Calculated properties

formula  theory  D_calc [g/cm3]  formation energy with respect to competing phases [meV atom⁻¹]  atomization energy per atom [eV atom⁻¹]  DOS at EF [per eV per atom]
Heusler AlHfNi2  DFT-r2SCAN  9.72  17  5.45  0.67